Calculated properties

LDA gives a neutral W-on-Se antisite (W_Se) (site 3 of 7) in Re₂SSe₇W₂ [P1, No. 1] (cell size N_atoms = 24) (remark: doubtful: the cells may differ in a second way, such as a distortion that only some of them made, so their differences needn't come from the stated change) an electronic DOS in a window of about ±0.4 eV centered on the Fermi energy of 0.400 states/eV per atom.

r2SCAN gives the (110) surface of MgCN2 [I-42d] (6.3 Å film) a valence band maximum below the vacuum level of 6.73 eV.

r2SCAN predicts that a (101̄0)-oriented surface of Fr₂I₆Th [P3̄m1, No. 164] (film 14.5 angstroms in thickness) has a valence band maximum below the vacuum level of 5.83 eV.

r2SCAN gives a (101̄0)-oriented surface of Ni₃Pd [R3̄m, No. 166] (film 5.9 angstroms in thickness) an electronic DOS in a window of about ±0.2 eV centered on the Fermi energy of 0.863 states/eV per atom, an electron spin polarization in an energy window around EF of -67.04 % and a largest atomic spin magnetic moment of 1.016 Bohr magnetons.

TM gives the neutral Sb vacancy (V_Sb) in Bi₂Hf₃Pd₄Sb₂ [Fmm2, No. 42] (relative to the pure elements, supercell of 33 atoms) (remark: doubtful: it includes the strain energy of another functional's geometry) a defect formation energy of 4.68 eV.

PBEsol+DMFT predicts that Pd substituting for Li (Pd_Li) (3-fold site) in Li₂O (lithia) [Pnma, No. 62] (x_Pd = 6.25%) has a largest lasting magnetic moment of any d shell in the paramagnetic regime of 0.820 Bohr magnetons and a maximum equal-time d-shell moment of 0.944 Bohr magnetons.

PBEsol predicts that the (110) surface of FePtCu2 [P4mm] (9.5 Å film) has a magnetization M of 0.79 μB/atom.

PBEsol gives the (001) surface of ZrPtSi2 [Cmcm] (3.9 Å film) a γ_surf of 1.77 J m-2.

PBEsol gives TaIrGe [Pnma] a ΔEf of -0.50 eV per atom.

PBEsol gives CrFeTa₂ [Pm3̄m, No. 221] a volume of 14.0 Å^3/atom.

HSE06 predicts that a (112̄0)-oriented surface of Al₂Ga₃P₄Sb [R3m, No. 160] (film 3.9 angstroms in thickness) has an electron affinity χ of 3.46 eV.

When undoped Al2SiO5 (kyanite, P-1) is measured, the band gap is 9.4 eV (300 K, normal-incidence specular reflectance). GW (G0W0 from HSE06) gives In substituting for Al (site 2 of 4) in kyanite (Al2SiO5) [P-1] (1 in 8) a theoretical largest energy gap near the Fermi level of 8.241 eV and a theoretical gap between the highest occupied and lowest unoccupied levels of 8.241 eV.

HSE06 gives a neutral Ge interstitial in Rh2Zn4GeSi [P-6m2] (32-atom cell, from the pure elements) (remark: doubtful: it includes the strain energy of another functional's geometry) a defect formation energy of 2.18 eV.

r2SCAN+SOC gives Se substituting for Te (Se_Te) (site 1 of 3) in SSc₄Te₅ [P1̄, No. 2] (1 in every 15 substituted) an electronic DOS in a window of about ±0.4 eV centered on the Fermi energy of 0.200 states/eV per atom.

r2SCAN predicts that a (010)-oriented surface of La₃Ni₄Si₂ [C2/m, No. 12] (film 8.0 angstroms in thickness) has a vacuum work function of 3.45 eV.

r2SCAN gives a film with its surfaces parallel to the (100) planes of Ni₅Rh₄ (approx. thickness: 8 Å, orientation: {110} (parent cubic basis), substitution: Fe for outermost Ni) a magnetization M of 1.25 μB/atom.

HSE06 predicts that a (100)-oriented surface of MoNb₅Ti₂ [I4/mmm, No. 139] (film 9.1 angstroms in thickness) has an electronic DOS in a window of about ±0.2 eV centered on the Fermi energy of 1.049 states/eV per atom.

Experiment gives YScO3 (phase not stated) a band gap of 5.8 eV (film, co-sputtered on Ge). HSE06 gives Hf substituting for Y (Hf_Y) in perovskite yttrium scandate (1 in every 8 substituted) a theoretical largest energy gap near the Fermi level of 4.932 eV, a theoretical gap between the highest occupied and lowest unoccupied levels of 1.061 eV, a total spin moment per cell of 1 Bohr magnetons and a largest atomic spin magnetic moment of 0.231 Bohr magnetons.

SCAN+rVV10 gives the (110) surface of Sr3Au2Ga4 [C2/m] (8.3 Å film) a vacuum work function of 2.98 eV.

LDA gives Si substituting for Sb (Si_Sb) in RhSbZn [F4̄3m, No. 216] (1 in every 8 substituted) an electronic DOS in a window of about ±0.4 eV centered on the Fermi energy of 0.552 states/eV per atom.

HSE06 predicts that a (110)-oriented surface of Ag₅Pt₃ [P4/mmm, No. 123] (film 5.9 angstroms in thickness) has an electronic DOS in a window of about ±0.2 eV centered on the Fermi energy of 0.472 states/eV per atom.

LDA gives La substituting for Ca (La_Ca) in Ca₂IN [P6₃/mmc, No. 194] (1 in every 16 substituted) (remark: doubtful) a total spin moment per cell of 0.307 Bohr magnetons and a largest atomic spin magnetic moment of 0.036 Bohr magnetons.

HISS gives Pb₇Se₆Te [C2/m, No. 12] a theoretical VBM–CBM gap of 0.89 eV.

PET-OMAD-S (machine-learned potential) gives W3SiGe5 [C2] an incompressibility of 192 GPa.

HSE06 predicts that a (112̄0)-oriented surface of BGaNP [P3m1, No. 156] (film 6.4 angstroms in thickness) has an electron affinity χ of 3.34 eV.

PBEsol predicts that Sb substituting for Se (Sb_Se) (4-fold site) in LaSe₂ (lanthanum diselenide) [C2/m, No. 12] (1 in every 20 substituted) has a length of lattice vector a of 7.233 angstrom, a lattice constant b of 13.86 angstrom, a c-axis lattice parameter of 4.231 angstrom, a mean dopant-site bond length (CN = 4) of 2.938 angstrom and a relative change in mean atomic volume of -1.392 %.

LDA gives Fe substituting for Mo (Fe_Mo) in orthorhombic molybdenum(VI) oxide (x_Fe = 6.25%) (remark: doubtful: the cells may differ in a second way, such as a distortion that only some of them made, so their differences needn't come from the stated change) a total spin moment per cell of 4 Bohr magnetons and a largest atomic spin magnetic moment of 3.126 Bohr magnetons.

SevenNet-0 (machine-learned potential) gives CdSTe₂Zn₂ [P3m1, No. 156] (remark: without LO-TO splitting) a highest Γ-point phonon frequency of 252 1/cm.

BEEF-vdW predicts that PtTaTe₅ [P2₁/m, No. 11] has an electronic DOS in a window of about ±0.4 eV centered on the Fermi energy of 0.283 states/eV per atom.

rev-vdW-DF2 predicts that a (110)-oriented surface of CaInPdPt [F4̄3m, No. 216] (film 7.1 angstroms in thickness) (remark: doubtful: it includes the strain energy of another functional's geometry) has a γ_surf of 0.93 J m-2.

PBEsol predicts that NiCu3 [I4/mmm] has an electronic DOS in a window of about ±0.4 eV centered on the Fermi energy of 0.612 states/eV per atom.

PBEsol predicts that a film with its surfaces parallel to the (0001) planes of Co₉Nb₂Ta (thickness: approx. 12 Å, indexing: ordered cell, substitution: Pt for outermost Co) has a magnetization M of 0.15 μB/atom.